Simulation summary

Crystal  Space group  System  experiment  Functional  Remark  Result
tetragonal Au6CuIn2  P4_2/mnm  -  -  optB88-vdW  doubtful: it includes the strain energy of another functional's geometry  enthalpy of formation -0.08 eV atom⁻¹
hexagonal Y2NiAs2  P6_3/mmc  (11-20) surface plane, 8.1 Å thick  -  DFT-r2SCAN  -  electron affinity 3.53 eV
Ca3RhCu  Pmmn  -  -  DFT-r2SCAN  -  volume per atom 25.4 Å³/atom
Ni2AgSn  -  slab model of the (100) surface, t_film ≈ 9 Å, surface ∥ parent {0001}_hex, Ge replacing the outermost Sn  -  DFT-HSE06  -  density of states within about 0.2 eV of the Fermi energy 0.391 states/eV per atom
tetragonal GeS2 (germanium disulfide)  I-42d  point defect Na_Ge, 1-in-10 replacement  -  DFT (LDA)  doubtful: it includes the strain energy of another functional's geometry  energy of substitution 1.56 eV
monoclinic Sn2Pt2SSe7  Cm  -  -  DFT-HSE06  -  calculated E_g (direct) 1.169 eV; direction-averaged hole mass m_h (harmonic mean) 0.385 m_e
monoclinic ScNbO4 (scandium niobate)  C2/m  (110) surface plane, 7.4 Å thick  -  WC  -  valence band maximum below the vacuum level 7.07 eV
orthorhombic Cs2HgBr  Cmcm  -  -  r²SCAN+SOC  -  density of states within about 0.2 eV of the Fermi energy 0.491 states/eV per atom
Sc3Ru2Pt  -  slab model of the (101) surface, ~12 Å slab cut parallel to {310} of the cubic parent structure, with Rh occupying the outermost Ru sites  -  DFT-r2SCAN  -  electron work function 3.27 eV
zircon (ZrSiO4)  -  point defect Cd_Zr, 1-in-6 replacement  undoped ZrSiO4 (body-centred tetragonal, I41/amd): band gap = 6.5 eV (approximate experimental value)  DFT-r2SCAN  doubtful: the moment doesn't fit the electron count, so bands are partly filled on this k-mesh  calculated largest gap near E_F 4.485 eV; calculated HOMO-LUMO gap 0.000 eV
Ca5PdAg4  P4/mmm  -  -  PET-OMAD-S (machine-learned potential)  -  volume per atom 23.4 Å³/atom
rhombohedral SrGeF6 (strontium hexafluorogermanate)  R-3  point defect V_F^{×}, 32 atoms per supercell  -  DD-PBE0  -  calculated HOMO-LUMO gap 5.680 eV; total spin moment m_s of the cell 1 μ_B; maximum local spin moment 0.212 μ_B
Cd5S3Se2  C2  neutral S vacancy (site 2 of 2), 30-atom cell, from the pure elements  -  DFT (LDA)  doubtful: it includes the strain energy of another functional's geometry  E_f 3.18 eV
monoclinic Sc6Te3SeS2  C2/m  (010) surface plane, 11.6 Å thick  -  HSE12s  -  density of states within about 0.2 eV of the Fermi energy 0.408 states/eV per atom
hexagonal SrHOCl  P6_3mc  (11-20) surface plane, 6.2 Å thick  -  DFT-PBEsol  -  valence band maximum below the vacuum level 5.70 eV
WMoS3Te  Cm  sheet, 1 layer  -  DFT (LDA)  -  calculated bandgap 1.35 eV
orthorhombic IrCo6Ni5  Cmmm  -  -  DFT-PBEsol  -  density of states within about 0.4 eV of the Fermi energy 1.234 states/eV per atom; spin polarization near the Fermi level -48.89 %; maximum local spin moment 1.690 μ_B
monoclinic BaPdIn  C2/m  -  -  DFT-HSE06  doubtful: it includes the strain energy of another functional's geometry  enthalpy of formation -0.72 eV atom⁻¹
Pd2AgSn  P4/mmm  Au substituting for Pd (next to 8 Pd and 4 Sn), 1 in 16  -  DFT-HSE06  doubtful: it includes the strain energy of another functional's geometry  energy of substitution 0.78 eV
monoclinic Cr3Rh4  C2/m  point defect Mn_Cr (next to 5 Cr and 7 Rh), doped with 8.33% manganese  -  DFT-PBEsol  doubtful  density of states within about 0.4 eV of the Fermi energy 1.190 states/eV per atom; spin polarization near the Fermi level -1.52 %; total spin moment m_s of the cell 0.815 μ_B; maximum local spin moment 2.159 μ_B
monoclinic ZrTi3V2Si6  Pm  point defect Vac_Si^{×} (next to 4 Si and 8 Ti), 24-atom cell, chemical potentials of the pure elements  -  DFT-HSE06  doubtful: it includes the strain energy of another functional's geometry  E_f 1.94 eV
orthorhombic BaZn2Al5  Immm  (100) surface plane, 10.6 Å thick  -  r²SCAN+D3(BJ)+SOC  doubtful: it includes the strain energy of another functional's geometry  γ_surf 0.88 J m⁻²
monoclinic NbSn2PtTe4Se4  P2/m  -  -  r²SCAN+D3(BJ)  doubtful: the cell and its end members may not have kept one structure  NbSn2PtTe8–NbSn2PtSe8 mixing energy (P2/m endmembers as reference) 4.233 meV atom⁻¹
orthorhombic Y2Au  Pnma  -  -  r²SCAN+D3(BJ)  -  density of states within about 0.4 eV of the Fermi energy 0.789 states/eV per atom